DFT results

Within PET-OMat-S (machine-learned potential), Ti2CN (Pmm2) (ε_biax = +1.2% in the (100) plane) is found to have an energy relative to the unstrained cell of 4.284 meV/atom and a mean in-plane stress, positive in tension of 5.180 GPa. Co2AgCu2 (R-3m) ((0001) biaxial strain, ε_∥ = +2.4%, ε_⊥ = 0) was studied in PET-OMat-S (machine-learned potential), where its energy relative to the unstrained cell equals 15.06 meV/atom and its mean in-plane stress, positive in tension equals 7.361 GPa. Within PW91, α-CsCl (ε_biax = +1% in the (111) plane) is found to have an energy relative to the unstrained cell of 0.132 meV/atom and a mean in-plane stress, positive in tension of 0.217 GPa. Within SevenNet-0+D3(BJ) (machine-learned potential), ordered ZnS0.5Se0.5 (P-4m2) (ε_biax = -1.6% in the (001) plane) is found to have an energy relative to the unstrained cell of 2.344 meV/atom and a mean in-plane stress, positive in tension of -1.119 GPa. A two-dimensional crystal of SbInSe2Te (in-plane ε_xx = ε_yy = +1%) was studied in GGA-PBEsol, where its energy relative to the unstrained cell equals 1.494 meV/atom and its mean in-plane stress, positive in tension equals 0.836 N/m. ordered Sn1.5Ge0.5C (P6_3mc) (ε_biax = -1.5% in the (0001) plane) was studied in PET-OMat-S (machine-learned potential), where its energy relative to the unstrained cell equals 1.831 meV/atom and its mean in-plane stress, positive in tension equals -0.295 GPa. Within GGA-PBE, ordered In0.4Ga0.4Al0.2As (R3m) (uniaxial ε_[1-100] = +2%, ε_⊥ = 0) is found to have an energy relative to the unstrained cell of 3.103 meV/atom and a uniaxial stress, positive in tension of 1.956 GPa. AgIn (P4/mmm) (ε_biax = +2.4% in the (001) plane) was studied in LDA (remark: doubtful), where its energy relative to the unstrained cell equals 7.623 meV/atom. L21 TiFe2Sn (ε_biax = -1% in the (001) plane) was studied in GGA-PBEsol, where its energy relative to the unstrained cell equals 3.586 meV/atom and its mean in-plane stress, positive in tension equals -4.080 GPa. Zr2CN (P4/mmm) (ε_biax = +1.2% in the (001) plane) was studied in SevenNet-l3i5 (machine-learned potential), where its energy relative to the unstrained cell equals 5.404 meV/atom and its mean in-plane stress, positive in tension equals 5.474 GPa. MgZnO2 (P3m1) (+1.5% uniaxial strain along [0001]) was studied in vdW-DF-C09, where its energy relative to the unstrained cell equals 0.587 meV/atom and its uniaxial stress, positive in tension equals 1.213 GPa. Al2CTe (R3m) ([1-100], [0001] shear strain component = +4.5%) was studied in PET-OMat-S (machine-learned potential), where its energy relative to the unstrained cell equals 2.293 meV/atom and its shear stress equals 0.864 GPa. Within WC, Cs2AgSbI6 (P4/mmm) (ε_biax = +1.2% in the (100) plane) (remark: doubtful) is found to have an energy relative to the unstrained cell of 1.497 meV/atom. Within MACE-MPA-0 (machine-learned potential), K2GeAs2 (Ibam) (+3% biaxial strain in the (001) plane, other dimensions held) is found to have an energy relative to the unstrained cell of 9.485 meV/atom and a mean in-plane stress, positive in tension of 1.417 GPa. α-LiAlO2 (uniaxial ε_[1-100] = +2.4%, ε_⊥ = 0) was studied in vdW-DF-C09, where its energy relative to the unstrained cell equals 5.665 meV/atom and its uniaxial stress, positive in tension equals 8.978 GPa. Within PBE+D3(BJ), rhombohedral Bi2Se3 (R-3m) ((0001) biaxial strain, ε_∥ = +2%, ε_⊥ = 0) is found to have an energy relative to the unstrained cell of 7.364 meV/atom and a mean in-plane stress, positive in tension of 2.031 GPa.